Heusler Co2MnGa, (110) face, 8.1 Å thick film by PBE (remark: doubtful) => spin polarization P close to the Fermi level -2.39 %
CoAl (P213), neutral antisite Al on the Co sublattice (Al_Co), supercell of 32 atoms by r2SCAN => spin polarization P close to the Fermi level -36.38 %, net magnetic moment of the simulation cell (spin only) 10.34 Bohr magnetons, largest local magnetic moment (spin contribution) 1.020 Bohr magnetons
Zr2NbMn8Al (P3m1) by PBEsol (remark: doubtful: differences from other cells or methods may come from unequal k-meshes, smearings or other settings) => spin polarization P close to the Fermi level 3.03 %, largest local magnetic moment (spin contribution) 0.852 Bohr magnetons
NiAs-type CrSb, (10-10) face, 13.9 Å thick film by PBE (remark: doubtful: a reported test of magnetic order or of stability may not show what is said of it) => spin polarization P close to the Fermi level 40.36 %
VW2NbS8 (Pmm2) by PBE (remark: doubtful) => spin polarization P close to the Fermi level -3.69 %, largest local magnetic moment (spin contribution) 0.233 Bohr magnetons
Co3PtPd8Ni4 (R3m) by PBEsol => spin polarization P close to the Fermi level -54.05 %, largest local magnetic moment (spin contribution) 1.995 Bohr magnetons
CoPtAgAl (F-43m), (110) face, 6.4 Å thick film by PBEsol => spin polarization P close to the Fermi level -55.54 %
RuCo2 (P-3m1), (0001) face, 6.1 Å thick film by PBEsol (remark: not the ground state) => spin polarization P close to the Fermi level -24.61 %, largest local magnetic moment (spin contribution) 1.226 Bohr magnetons
Co2CrSi Heusler alloy, Si-site Sn (Sn_Si), sublattice concentration 1/8 by PBE (remark: doubtful: the average over energy may be far from the value at the Fermi level itself, and can even change the other way) => spin polarization P close to the Fermi level 78.18 %
orthorhombic perovskite CaRuO3, (100) face, 8.3 Å thick film by PBEsol => spin polarization P close to the Fermi level -16.12 %, largest local magnetic moment (spin contribution) 0.875 Bohr magnetons
Heusler MnCo2Ge by vdW-DF-C09 (remark: doubtful: the average over energy may be far from the value at the Fermi level itself, and can even change the other way) => spin polarization P close to the Fermi level 52.18 %
TiCo (Pm-3m) by PBEsol (remark: doubtful) => spin polarization P close to the Fermi level 10.46 %
CeNi2GaAs (I4mm), neutral missing Ce atom (V_Ce), supercell of 25 atoms by PBEsol => spin polarization P close to the Fermi level 18.41 %, net magnetic moment of the simulation cell (spin only) 1.184 Bohr magnetons, largest local magnetic moment (spin contribution) 0.271 Bohr magnetons
tetrataenite (NiFe), (110) face, 5.3 Å thick film by PBEsol (remark: doubtful) => spin polarization P close to the Fermi level -66.42 %
CsCl-type FeRh, (110) face, 8.4 Å thick film by PBEsol => spin polarization P close to the Fermi level -52.33 %, largest local magnetic moment (spin contribution) 3.175 Bohr magnetons
rock-salt NiO by PBEsol (remark: not the ground state) => spin polarization P close to the Fermi level -18.85 %, largest local magnetic moment (spin contribution) 1.022 Bohr magnetons [measured: ordered moment = 1.93 μB (for Ni)]
MnZn (Pm-3m), (110) face, 4.2 Å thick film by PBEsol (remark: doubtful) => spin polarization P close to the Fermi level -65.06 %
CrMnSb2 (Pnnm), Cr-site vanadium, x_V = 25% by LDA (VWN) (remark: doubtful: the average over energy may be far from the value at the Fermi level itself, and can even change the other way) => spin polarization P close to the Fermi level -3.21 %
W2CoIr3 (R-3m) by rVV10 (remark: not the ground state; doubtful: the result may owe much to the strain of another method's geometry) => spin polarization P close to the Fermi level -14.75 %, largest local magnetic moment (spin contribution) 0.811 Bohr magnetons
Cr3Fe2 (C2/m) by LDA => spin polarization P close to the Fermi level 14.08 %, largest local magnetic moment (spin contribution) 1.445 Bohr magnetons
RhCuAl6 (P4/mmm), Al-site Fe (Fe_Al) (next to 9 Al and 4 Rh), sublattice concentration 1/24 by PBEsol => spin polarization P close to the Fermi level -6.24 %, net magnetic moment of the simulation cell (spin only) 1.956 Bohr magnetons, largest local magnetic moment (spin contribution) 1.980 Bohr magnetons
CeZnSbO (P4/nmm), (100) face, 4.1 Å thick film by PBEsol => spin polarization P close to the Fermi level 94.80 %, largest local magnetic moment (spin contribution) 0.899 Bohr magnetons
ordered W0.25Mo0.75Co (P-6m2) by PBE => spin polarization P close to the Fermi level -11.93 %
Ti8Mn4Be3Os (Pm-3m), neutral antisite Ti on the Mn sublattice (Ti_Mn) (site 2 of 2), supercell of 32 atoms by PBE => spin polarization P close to the Fermi level -4.07 %
FeAl (Pm-3m), (110) surface, 4.0 Å film by PBEsol => spin polarization P close to the Fermi level -47.53 %
ZrCl3 (P63/mcm), Zr-site Ti (Ti_Zr), x_Ti = 16.7% by LDA => spin polarization P close to the Fermi level 26.88 %
Hf2ZrTiCl12 (P-31m) by PBE+D3(BJ) (remark: doubtful: the k-mesh, or the interpolation on it, may be too coarse) => spin polarization P close to the Fermi level 48.62 %, largest local magnetic moment (spin contribution) 0.604 Bohr magnetons
MoCrSiGe (P21), (001) surface, 4.8 Å film by PBE => spin polarization P close to the Fermi level 35.86 %, largest local magnetic moment (spin contribution) 1.637 Bohr magnetons
CoAgAl2 (P4mm), (110) surface, 9.0 Å film by PBE (remark: doubtful) => spin polarization P close to the Fermi level -26.72 %
Heusler Co2MnSi, Si-site Hg (Hg_Si), sublattice concentration 1/8 by PBEsol (remark: doubtful: the average over energy may be far from the value at the Fermi level itself, and can even change the other way) => spin polarization P close to the Fermi level 58.99 %
RbMnTe2 (I-4m2), (100) face, 8.6 Å thick film by PBEsol (remark: doubtful) => spin polarization P close to the Fermi level 71.45 %
VSnSe4 (C2/m), sheet, 2 layers by r2SCAN (remark: doubtful) => spin polarization P close to the Fermi level 63.97 %